Formula  Space group  Case  Theory  Band gap by G0W0 from HSE06 with spin-orbit coupling [eV]  Splitting of the conduction edge between the spins by G0W0 from HSE06 with spin-orbit coupling [eV]  Margin from the conduction edge up to the lowest empty d level by G0W0 from HSE06 with spin-orbit coupling [eV]
triclinic CuMnC2O6  P-1  start: HSE06  spin-polarised G0W0 from HSE06 (with r2SCAN+U's spin-orbit coupling added)  4.33  2.56  0.00
monoclinic CuAs2O6  C2/m  start: HSE06  spin-polarised G0W0 from HSE06 (with r2SCAN+U's spin-orbit coupling added)  5.05  0.00  0.00
cubic MgCu2O4  Fd-3m  start: HSE06  spin-polarised G0W0 from HSE06 (with r2SCAN+U's spin-orbit coupling added)  2.59  3.30  0.00
LaMnAsTe  Pmmn  start: HSE06  spin-polarised G0W0 from HSE06 (with r2SCAN+U's spin-orbit coupling added)  0.80  0.00  1.04
NiAs-type MnO  P63/mmc  start: HSE06  spin-polarised G0W0 from HSE06 (with r2SCAN+U's spin-orbit coupling added)  3.63  0.00  1.61
HgNi3O4  P-3m1  start: HSE06  spin-polarised G0W0 from HSE06 (with r2SCAN+U's spin-orbit coupling added)  1.82  0.00  3.68
monoclinic NiCu2N2F4  P2/m  start: HSE06  spin-polarised G0W0 from HSE06 (with r2SCAN+U's spin-orbit coupling added)  4.45  0.04  1.93
triclinic CrAg2CO2F6  P-1  start: HSE06  spin-polarised G0W0 from HSE06 (with r2SCAN+U's spin-orbit coupling added)  3.29  1.55  0.00